Calculations on Al4SnSe7 (Pc, monoclinic) with r2SCAN+rVV10 yield an average QTAIM atomic volume of Al of 6.2 Å³, an average QTAIM atomic volume of Sn of 32.1 Å³ and an average QTAIM atomic volume of Se of 37.1 Å³.

Calculations on SrLaMnTaO6 (Pc, monoclinic) with r2SCAN+U yield an average QTAIM atomic volume of Sr of 16.0 Å³, an average QTAIM atomic volume of La of 18.1 Å³, an average QTAIM atomic volume of Mn of 9.6 Å³, an average QTAIM atomic volume of Ta of 8.9 Å³ and an average QTAIM atomic volume of O of 13.4 Å³.

Calculations on Sc5TiC4 (C2/m, monoclinic) with r²SCAN yield an average QTAIM atomic volume of Sc of 12.8 Å³, an average QTAIM atomic volume of Ti of 8.8 Å³ and an average QTAIM atomic volume of C of 17.3 Å³.

With r²SCAN, we obtain for Cu2PdAlSe4 (I-42m, tetragonal) an average QTAIM atomic volume of Cu of 14.5 Å³, an average QTAIM atomic volume of Pd of 21.3 Å³, an average QTAIM atomic volume of Al of 6.5 Å³ and an average QTAIM atomic volume of Se of 28.9 Å³.